formula & system & functional & remark & C$_Q$(¹⁷O) [MHz] & ∫(ρ↑ − ρ↓) dV over the atom's Voronoi cell [electrons] \\
\hline
ferroelectric orthorhombic HfO$_2$ & complex of a hydrogen interstitial and a substitutional lanthanum impurity at the hafnium site, charge -1, spin 1/2, about C1 symmetry, nucleus: O with 4 Hf at 2.10 to 2.29 Å and 1 H at 2.22 Å, 2.22 Å from the atom with the most spin & r2SCAN on HSE06 geometries & this charge is never the stable one; the electron may be partly the host's own & -1.38 & 0.048 \\